DFT results

With HSE06@PBE, we obtain for double perovskite barium zinc tungstate a calculated minimum vertical band gap of 4.937 eV. With SevenNet-l3i5 (machine-learned potential), we obtain for Ga2 Pd1 Sc2 (P4/mbm, no. 127) a C$_{44}$ of 43.51 GPa and a VRH Poisson's ratio of 0.365. With BLYP, we obtain for Si1 Ti1 Zr1 (I4/mmm, no. 139) (remark: doubtful: it includes the strain energy of another functional's geometry) a heat of formation of -0.62 eV atom⁻¹. Calculations on Mn1 Nb1 Ta1 (Imma, no. 74) (spins ferromagnetic) with r²SCAN yield an electronic density of states near the Fermi level (within about 0.4 eV) of 0.771 states/eV per atom, a spin polarization near E$_F$ of 25.82 % and a maximum site-projected spin moment of 1.721 μ_B. Calculations on Mg2Al2O5 (P63/mmc) with PBEsol yield a CBM effective mass of 0.34 mₑ. With HSE06+D3(BJ), we obtain for C$_7$H$_{10}$O$_5$ (P2$_1$, no. 4) (at 3 GPa) (remark: doubtful) a directionally averaged hole effective mass (harmonic mean) of 5.571 mₑ. With HSE06+D3, we obtain for Pt2 S3 Se3 Sn1 (P3m1, no. 156) (-2.4% biaxial strain in the (0001) plane) a volume per atom of 21.1 Å^3/atom. Calculations on TaMoRuCo4Rh (Amm2) (+3% uniaxial strain along [100], other dimensions held) with r²SCAN yield an electronic density of states near the Fermi level (within about 0.2 eV) of 0.746 states/eV per atom, a strain energy E$_s$ of 17.38 meV atom⁻¹ and a uniaxial stress σ (positive in tension) of 14.46 GPa.